Computed values

With HSE06, we obtain for an Au dopant on a Cd site (Au(Cd)) in cubic cadmium(II) telluride (net spin 1 μB at charge 0 and 0 μB at charge -1) (remark: such values missed their lab check) an emission width at 0 K (electron capture at charge 0) of 0.10 eV and an emission width at 0 K (hole capture at charge -1) of 0.08 eV.
Calculations on a defect pair of a Ti dopant on an Al site and a H interstitial defect (Ti(Al)–Hᵢ) in wurtzite aluminium nitride (net spin 0 μB at charge 0 and 1 μB at charge -1) with DD-r²SCAN (remark: such values missed their lab check) yield an emission width at 0 K (electron capture at charge 0) of 0.63 eV and an emission width at 0 K (hole capture at charge -1) of 0.62 eV.
Calculations on a defect pair of a N dopant on an O site and a H interstitial defect (N(O)–Hᵢ) in quartz (silicon dioxide) [P3₂21] (net spin 1 μB at charge +1 and 0 μB at charge 0) with DD-r²SCAN (remark: such values missed their lab check) yield an emission width at 0 K (electron capture at charge +1) of 0.75 eV and an emission width at 0 K (hole capture at charge 0) of 0.73 eV.
With r2SCAN, we obtain for a defect pair of a P dopant on a Si site and a P dopant on a Si site (P(Si)–P(Si)) in beta-trisilicon tetranitride (net spin 1 μB at charge +1 and 0 μB at charge 0, in a metastable form at charge 0) (remark: one charge is never the lowest (negative U); such values missed their lab check) an emission width at 0 K (electron capture at charge +1) of 0.55 eV and an emission width at 0 K (hole capture at charge 0) of 0.60 eV.
With HSE06, we obtain for a Re dopant on a Ga site (Re(Ga)) in monoclinic gallia (on the Ga site with 6 O neighbours at a mean 2.00 Å, net spin 2 μB at charge +2 and 3 μB at charge +1) (remark: such values missed their lab check) an emission width at 0 K (electron capture at charge +2) of 0.57 eV.
Calculations on a defect pair of a Fe dopant on a Ga site and a Zn dopant on a Ga site (Fe(Ga)–Zn(Ga)) in wurtzite gallium(III) nitride (net spin 4 μB at charge 0 and 5 μB at charge -1, in a metastable form at charge 0) with r2SCAN (remark: such values missed their lab check) yield an emission width at 0 K (electron capture at charge 0) of 0.40 eV.
With DD-r²SCAN, we obtain for a Pb dopant on an Al site (Pb(Al)) in alpha-aluminium oxide (net spin 0 μB at charge +1 and 1 μB at charge 0) (remark: such values missed their lab check) an emission width at 0 K (electron capture at charge +1) of 0.72 eV and an emission width at 0 K (hole capture at charge 0) of 0.66 eV.
Calculations on a defect pair of a C dopant on a Si site and a vacant Ge site (C(Si)–Va(Ge)) in zinc-blende SiGe (an ordered alloy, net spin 0 μB at charge 0 and 1 μB at charge -1) with HSE06 (remark: the same atoms are lower as another defect; the spin is unsure; may be a broken-symmetry spin state; such values missed their lab check) yield an emission width at 0 K (electron capture at charge 0) of 0.06 eV and an emission width at 0 K (hole capture at charge -1) of 0.04 eV.
With r2SCAN, we obtain for a defect pair of a Mg dopant on a Si site and Si on the C site (Mg(Si)–Si(C)) in 4H-carborundum (on the hexagonal site of Si and the quasi-cubic site of C, net spin 2 μB at charge +2 and 1 μB at charge +1, in a metastable form at charge +2) (remark: it has rearranged away from the named sites; one charge is never the lowest (negative U); such values missed their lab check) an emission width at 0 K (electron capture at charge +2) of 0.39 eV.
Calculations on a H interstitial defect (Hᵢ) in cubic yttrium(III) oxide (net spin 0 μB at charge +1 and 1 μB at charge 0) with HISS (remark: one charge is never the lowest (negative U); the host also self-traps holes; such values missed their lab check) yield an emission width at 0 K (hole capture at charge 0) of 0.58 eV.
Calculations on Ru on Ge's site in rutile GeO2 [P42/mnm] (net spin 3 μB at charge +1 and 2 μB at charge 0) with HISS (remark: such values missed their lab check) yield an emission width at 0 K (electron capture at charge +1) of 0.57 eV.
With r2SCAN, we obtain for a vacant P site (Va(P)) in zinc-blende gallium(III) phosphide [F4̄3m] (net spin 0 μB at charge -1 and 1 μB at charge -2) (remark: one charge is never the lowest (negative U); such values missed their lab check) an emission width at 0 K (hole capture at charge -2) of 0.18 eV.
Calculations on a defect pair of a N dopant on an O site and a N dopant on an O site (N(O)–N(O)) in baddeleyite-type hafnium dioxide (on the O site with 3 Hf neighbours at a mean 2.08 Å and the O site with 3 Hf neighbours at a mean 2.08 Å, net spin 1 μB at charge +3 and 2 μB at charge +2, in a metastable form at charge +2) with HSE06 (remark: it has rearranged away from the named sites; such values missed their lab check) yield an emission width at 0 K (electron capture at charge +3) of 0.54 eV.
Calculations on Au on Ti's site in rutile TiO2 [P42/mnm] (net spin 0 μB at charge -1 and 1 μB at charge -2) with HISS (remark: depends on the cell's size; the host also self-traps holes; a lower state was found; such values missed their lab check) yield an emission width at 0 K (hole capture at charge -2) of 0.65 eV.
Calculations on Mg on C's site next to a vacancy of C in C [Fd-3m] (net spin 3 μB at charge -1 and 2 μB at charge -2) with HISS (remark: the spin is unsure; such values missed their lab check) yield an emission width at 0 K (electron capture at charge -1) of 0.07 eV and an emission width at 0 K (hole capture at charge -2) of 0.20 eV.
With HSE06, we obtain for a defect pair of B at a substitutional site and N at a substitutional site (B(Ge)–N(Ge)) in α-germanium (net spin 0 μB at charge 0 and 1 μB at charge -1) (remark: the pair isn't bound at some charges; such values missed their lab check) an emission width at 0 K (electron capture at charge 0) of 0.07 eV and an emission width at 0 K (hole capture at charge -1) of 0.10 eV.
Calculations on a defect pair of a Ga dopant on a Hf site and a vacant O site (Ga(Hf)–Va(O)) in hafnium zirconate (HfZrO₄) [Pc] (on the O site with 2 Hf + 1 Zr neighbours at a mean 2.11 Å, net spin 1 μB at charge +2 and 0 μB at charge +1) with HISS (remark: such values missed their lab check) yield an emission width at 0 K (electron capture at charge +2) of 0.57 eV.
With r2SCAN, we obtain for a Sb dopant on a Zr site (Sb(Zr)) in monoclinic zirconium oxide (net spin 1 μB at charge 0 and 0 μB at charge -1) (remark: one charge is never the lowest (negative U); such values missed their lab check) an emission width at 0 K (electron capture at charge 0) of 0.54 eV.
With HSE06, we obtain for Ti on La's site in hexagonal La2O3 [P-3m1] (net spin 0 μB at charge -1 and 1 μB at charge -2) (remark: the spin is unsure; a lower electronic state was found; the host also self-traps holes; such values missed their lab check) an emission width at 0 K (hole capture at charge -2) of 0.45 eV.
Calculations on Cr on B's site in cubic BAs [F-43m] (net spin 2 μB at charge +1 and 3 μB at charge 0) with HSE06 (remark: may be a broken-symmetry spin state; such values missed their lab check) yield an emission width at 0 K (electron capture at charge +1) of 0.12 eV.
Calculations on Cu on Hf's site in HfSiO4 [I41/amd] (net spin 1 μB at charge -2 and 0 μB at charge -3) with HISS (remark: such values missed their lab check) yield an emission width at 0 K (electron capture at charge -2) of 0.56 eV and an emission width at 0 K (hole capture at charge -3) of 0.57 eV.
With r2SCAN, we obtain for a defect pair of Pt at a substitutional site and an O interstitial defect (Pt(Si)–Oᵢ) in c-elemental silicon (net spin 1 μB at charge +1 and 0 μB at charge 0) (remark: one charge would lose its carrier to a band; such values missed their lab check) an emission width at 0 K (electron capture at charge +1) of 0.10 eV.
Calculations on a W dopant on an In site (W(In)) in zinc-blende indium(III) phosphide [F4̄3m] (net spin 2 μB at charge +1 and 1 μB at charge 0) with HISS (remark: such values missed their lab check) yield an emission width at 0 K (electron capture at charge +1) of 0.12 eV and an emission width at 0 K (hole capture at charge 0) of 0.12 eV.
Calculations on a defect pair of a vacant Zn site and a H interstitial defect (Va(Zn)–Hᵢ) in zincite (zinc(II) oxide) (net spin 1 μB at charge 0 and 0 μB at charge -1) with DD-r²SCAN (remark: such values missed their lab check) yield an emission width at 0 K (electron capture at charge 0) of 0.46 eV.